HSEsol gives a (010)-oriented surface of SrRhBi in No. 11 (4.5 Å slab) (remark: doubtful: it includes the strain energy of another functional's geometry) a γ<sub>surf</sub> of 0.89 J/m^2. HSE06 predicts that a (010)-oriented surface of K<sub>2</sub>PdS<sub>2</sub> in No. 36 (22.9 Å slab) has a nearest-neighbor distance averaged over all atoms of 2.664 Å, a film thickness measured between the outermost atomic centers of 21.97 Å and a minimum interatomic distance of 2.360 Å. r²SCAN gives MgCoSn in No. 129 (remark: doubtful) an incompressibility of 71 GPa. r2SCAN+SOC gives a (100)-oriented surface of RhPt<sub>2</sub>B in No. 59 (8.3 Å slab) (remark: doubtful: it includes the strain energy of another functional's geometry) a γ<sub>surf</sub> of 2.01 J/m^2. PBEsol predicts that the (110) surface of ScPdCuSn in F-43m (6.8 Å film) has a vacuum work function of 4.20 eV. PBEsol gives a (100) film of CaPdNiP2 (about 8 Å thick, with Ba for the outermost Ca) a vacuum work function of 3.17 eV. PET-OMat-S (machine-learned potential) gives a (010)-oriented surface of ordered Sn<sub>0.25</sub>Ge<sub>0.75</sub>Se<sub>0.75</sub>Te<sub>0.25</sub> in No. 8 (6.1 Å slab) a γ<sub>surf</sub> of 0.33 J/m^2. HSE06 predicts that a (11-20)-oriented surface of Zr<sub>3</sub>C in No. 166 (4.9 Å slab) has a computed E<sub>gap</sub> of 0.00 eV. HSE06 gives O<sub>F</sub> in SrMoF<sub>6</sub> in No. 148 (4.17% O-doped) a density of states within about 0.4 eV of the Fermi energy of 0.000 states/eV per atom, a net magnetic moment of the simulation cell (spin only) of 7 μB and a maximum local spin moment of 1.285 μB. PBEsol gives TaRhCu3Ni in R3m a volume of 12.3 Å³ per atom. HSE12 predicts that the (110) surface of RhPdZnGa in P4mm (12.9 Å film) has a vacuum work function of 4.78 eV. HSE06 predicts that Cu<sub>Al</sub> in D0c Pt<sub>3</sub>Al (1 out of 8) has an energy of substitution of 3.13 eV. r²SCAN gives In<sub>2</sub>GaAsSb<sub>2</sub> in No. 119 a volume of 30.8 Å³ per atom. PBEsol gives a (001)-oriented surface of Au<sub>6</sub>In<sub>3</sub>Sb<sub>2</sub> in No. 14 (4.9 Å slab) (remark: doubtful: the cells may differ in a second way, such as a distortion that only some of them made, so their differences needn't come from the stated change) a vacuum work function of 4.45 eV. r2SCAN+D3(BJ) gives P substituting for S (site 2 of 8) in TiMo2VS8 in P3m1 (1 in 24) an energy of substitution of 2.24 eV. r2SCAN+D3(BJ)-ATM predicts that GaAl<sub>2</sub>BN<sub>4</sub> in No. 82 has a formation energy of -1.16 eV/atom.